compound; space group; method; result
C14H10F2N2; P21/c, no. 14; r2SCAN+rVV10; theoretical minimum direct energy gap 2.41 eV
CaLaAgTe2Se; Cmcm, no. 63; r2SCAN+rVV10; "electric field gradient (EFG) Vzz at selenium nuclei -11.3 ×10²¹ V/m²; (Vxx − Vyy)/Vzz at the Se site 0.85"
Ca3Ga2O6; I4/mmm, no. 139; r2SCAN meta-GGA; bulk modulus K 140 GPa
Hf2VNi2Pd2As4; Pm; r2SCAN meta-GGA; net magnetization 0.00 μB per atom
Hg2TcF5; C2/m, no. 12; r2SCAN meta-GGA; mean atomic spin moment of technetium including its induced spin density 3.2 μ_B
PtSe2; R-3m, no. 166; r2SCAN+rVV10; "mean Bader charge on platinum atoms 0.17 e; mean Bader charge on selenium atoms -0.09 e"
Y3Pt2Ga4; C2/m; r2SCAN meta-GGA; "gallium 4p occupation number per atom 2.3; occupied Ga 4p band center relative to the Fermi level -2.72 eV"
KCa7Si3O12F3; P31c, no. 159; r2SCAN meta-GGA; "fluorine 2p occupation number per atom 5.8; occupied F 2p band centre relative to the VBM -3.35 eV"
Cs2RbSrF5; Immm, no. 71; HSE06 hybrid DFT; "theoretical minimum direct energy gap 7.16 eV; theoretical band-gap energy (incl. SOC) 7.12 eV"
Na2Sc2MoO6; C2/m; r2SCAN+U shifted to the HSE06 gap; "refractive index extrapolated to infinite wavelength 1.99; high-frequency dielectric constant 3.95; RI at 589 nm 2.10; optical birefringence (λ → ∞) 0.249; refractive-index anisotropy at 589 nm 0.425; E_onset (direct absorption, α = 1/μm) 2.14 eV"
Fr4FeSbCl12; P4/mmm, no. 123; r2SCAN+U+rVV10; heat of formation -1.61 eV/atom
Sr4Cu2Al3; C2/m; r2SCAN meta-GGA; "real part of the dielectric constant at a wavelength of 633 nm -7.4; imaginary relative permittivity (2nk) at 633 nm 12"